compound; symmetry; system; theory; remark; result
antiferrodistortive TiSrO₃; -; Ag_{Ti}, spin-polarized, total moment 1 μB at charge state -2 and 0 μB at charge state -3; DD-r2SCAN; "depends on the cell's size; may include a distortion of the host itself; such values missed their lab check"; "relaxation energy (charge -2, from the geometry of charge -3) 1.05 eV; Huang Rhys factor (charge -2, from the geometry of charge -3) 40; effective phonon energy (charge -2, along the -2/-3 configuration coordinate) 20 meV; relaxation energy (charge -3, from the geometry of charge -2) 1.02 eV; Huang Rhys factor (charge -3, from the geometry of charge -2) 39; effective phonon energy (charge -3, along the -2/-3 configuration coordinate) 20 meV"
HfO₂; Pca2₁; Al_{Hf}, spin-polarized, total moment 1 μB at charge state 0 and 0 μB at charge state -1; HISS; "the same atoms are lower as another defect; such values missed their lab check"; "relaxation energy (charge 0, from the geometry of charge -1) 1.55 eV; Huang Rhys factor (charge 0, from the geometry of charge -1) 48; effective phonon energy (charge 0, along the 0/-1 configuration coordinate) 28 meV; relaxation energy (charge -1, from the geometry of charge 0) 1.62 eV; Huang Rhys factor (charge -1, from the geometry of charge 0) 47; effective phonon energy (charge -1, along the 0/-1 configuration coordinate) 31 meV"
diamond-cubic Ge; -; (N_{Ge} + Oᵢ) complex, spin-polarized, total moment 1 μB at charge state 0 and 0 μB at charge state -1; r²SCAN; "from an extrapolated curve; such values missed their lab check"; "relaxation energy (charge 0, from the geometry of charge -1) 0.27 eV; Huang Rhys factor (charge 0, from the geometry of charge -1) 19"
c-Si; -; (Te_{Si} + Oᵢ) complex, spin-polarized, total moment 0 μB at charge state +2 and 1 μB at charge state +1; DD-r2SCAN; such values missed their lab check; "relaxation energy (charge +2, from the geometry of charge +1) 0.04 eV; Huang Rhys factor (charge +2, from the geometry of charge +1) 1.7; effective phonon energy (charge +2, along the +2/+1 configuration coordinate) 24 meV; relaxation energy (charge +1, from the geometry of charge +2) 0.04 eV; Huang Rhys factor (charge +1, from the geometry of charge +2) 1.7; effective phonon energy (charge +1, along the +2/+1 configuration coordinate) 22 meV"
corundum (Al₂O₃); -; Nᵢ, spin-polarized, total moment 2 μB at charge state +1 and 1 μB at charge state 0; DD-r2SCAN; "the same atoms are lower as another defect; such values missed their lab check"; "relaxation energy (charge +1, from the geometry of charge 0) 1.69 eV; relaxation energy (charge 0, from the geometry of charge +1) 2.35 eV"
monoclinic ZrO₂; -; Ag_{Zr}, spin-polarized, total moment 1 μB at charge state -2 and 0 μB at charge state -3; HSE06; such values missed their lab check; "relaxation energy (charge -2, from the geometry of charge -3) 1.11 eV; Huang Rhys factor (charge -2, from the geometry of charge -3) 47; effective phonon energy (charge -2, along the -2/-3 configuration coordinate) 19 meV; relaxation energy (charge -3, from the geometry of charge -2) 1.26 eV; Huang Rhys factor (charge -3, from the geometry of charge -2) 55; effective phonon energy (charge -3, along the -2/-3 configuration coordinate) 19 meV"
ZrHfO₄; Pc; Oᵢ, spin-polarized, total moment 0 μB at charge state 0 and 1 μB at charge state -1; HSE06; "a lower electronic state was found; one charge is never the lowest (negative U); from an extrapolated curve; such values missed their lab check"; "relaxation energy (charge -1, from the geometry of charge 0) 3.95 eV; Huang Rhys factor (charge -1, from the geometry of charge 0) 90"
InGaZnO4; P2/m; W on In's site next to a vacancy of Zn, with its cations ordered, on the In site with 6 O neighbours at a mean 2.19 Å, net spin 0 μB at charge +1 and 1 μB at charge 0; HSE06; such values missed their lab check; "relaxation energy (charge +1, from the geometry of charge 0) 0.89 eV; Huang Rhys factor (charge +1, from the geometry of charge 0) 21; effective phonon energy (charge +1, along the +1/0 configuration coordinate) 37 meV; relaxation energy (charge 0, from the geometry of charge +1) 0.90 eV; Huang Rhys factor (charge 0, from the geometry of charge +1) 21; effective phonon energy (charge 0, along the +1/0 configuration coordinate) 36 meV"
wurtzite BeO; P63mc; Li on Be's site, net spin 2 μB at charge +1 and 1 μB at charge 0; HSE06; "from an extrapolated curve; such values missed their lab check"; "relaxation energy (charge +1, from the geometry of charge 0) 0.89 eV; Huang Rhys factor (charge +1, from the geometry of charge 0) 9.8"
wurtzite AlN; -; vanadium replacing aluminum, spin-polarized, total moment 0 μB at charge state +2 and 1 μB at charge state +1; HSE06; such values missed their lab check; "relaxation energy (charge +2, from the geometry of charge +1) 0.78 eV; Huang Rhys factor (charge +2, from the geometry of charge +1) 8.7; effective phonon energy (charge +2, along the +2/+1 configuration coordinate) 83 meV; relaxation energy (charge +1, from the geometry of charge +2) 0.80 eV; Huang Rhys factor (charge +1, from the geometry of charge +2) 9.2; effective phonon energy (charge +1, along the +2/+1 configuration coordinate) 81 meV"
c-BN; -; Mg_{B}, spin-polarized, total moment 2 μB at charge state +1 and 1 μB at charge state 0; r²SCAN; "one charge would lose its carrier to a band; depends on the cell's size; such values missed their lab check"; "relaxation energy (charge +1, from the geometry of charge 0) 0.21 eV; Huang Rhys factor (charge +1, from the geometry of charge 0) 1.6; effective phonon energy (charge +1, along the +1/0 configuration coordinate) 96 meV; relaxation energy (charge 0, from the geometry of charge +1) 0.20 eV; Huang Rhys factor (charge 0, from the geometry of charge +1) 1.4; effective phonon energy (charge 0, along the +1/0 configuration coordinate) 97 meV"
4H-SiC; P6₃mc; (P_{C} + Cᵢ) complex, cubic-like C lattice site (k), N↑ − N↓ = 1 at charge +2 and 0 at charge +1 (moments in μB), local-minimum but not lowest-energy structure at charge +1; DD-r2SCAN; "the pair isn't bound at some charges; such values missed their lab check"; "relaxation energy (charge +2, from the geometry of charge +1) 0.61 eV; Huang Rhys factor (charge +2, from the geometry of charge +1) 13; effective phonon energy (charge +2, along the +2/+1 configuration coordinate) 42 meV; relaxation energy (charge +1, from the geometry of charge +2) 0.48 eV; Huang Rhys factor (charge +1, from the geometry of charge +2) 9.4; effective phonon energy (charge +1, along the +2/+1 configuration coordinate) 45 meV"
zinc-blende ZnS; -; vanadium replacing zinc, spin-polarized, total moment 2 μB at charge state +1 and 3 μB at charge state 0; HSE06; such values missed their lab check; "relaxation energy (charge +1, from the geometry of charge 0) 0.49 eV; Huang Rhys factor (charge +1, from the geometry of charge 0) 19; effective phonon energy (charge +1, along the +1/0 configuration coordinate) 24 meV; relaxation energy (charge 0, from the geometry of charge +1) 0.48 eV; Huang Rhys factor (charge 0, from the geometry of charge +1) 19; effective phonon energy (charge 0, along the +1/0 configuration coordinate) 24 meV"
β-Si₃N₄; -; (Oᵢ + Oᵢ) complex, spin-polarized, total moment 1 μB at charge state -1 and 0 μB at charge state -2; r²SCAN; "from an extrapolated curve; such values missed their lab check"; "relaxation energy (charge -1, from the geometry of charge -2) 1.44 eV; Huang Rhys factor (charge -1, from the geometry of charge -2) 35"
2H-WS₂; P6₃/mmc; N_{S}, spin-polarized, total moment 1 μB at charge state 0 and 0 μB at charge state -1; DD-r2SCAN; "depends on the cell's size; such values missed their lab check"; "relaxation energy (charge 0, from the geometry of charge -1) 0.02 eV; Huang Rhys factor (charge 0, from the geometry of charge -1) 0.71; effective phonon energy (charge 0, along the 0/-1 configuration coordinate) 22 meV; relaxation energy (charge -1, from the geometry of charge 0) 0.02 eV; Huang Rhys factor (charge -1, from the geometry of charge 0) 0.74; effective phonon energy (charge -1, along the 0/-1 configuration coordinate) 23 meV"
HfSiO₄; I4₁/amd; Si_{Hf}, spin-polarized, total moment 1 μB at charge state +1 and 0 μB at charge state 0; r²SCAN; "the same atoms are lower as another defect; from an extrapolated curve; such values missed their lab check"; "relaxation energy (charge +1, from the geometry of charge 0) 0.56 eV; Huang Rhys factor (charge +1, from the geometry of charge 0) 13"